DFT results

compound	space group	case	method	remark	mean density of states in a window of roughly ±0.4 eV centred on EF [states/eV per atom]
W2TiMoSe8	Pmm2	Te substituting for Se (next to 1 Ti and 2 W), 1 in 16	optPBE-vdW	doubtful: the average over energy may be far from the value at the Fermi level itself, and can even change the other way	0.340
monoclinic In3Al2As5	#12	-	DFT-r2SCAN	-	0.423
orthorhombic IrAg2Zn8	#71	-	DFT-HSE06	-	0.212
Pt3Cu7	P-1	neutral Cu vacancy (site 1 of 4), 30-atom cell	DFT-r2SCAN	-	0.484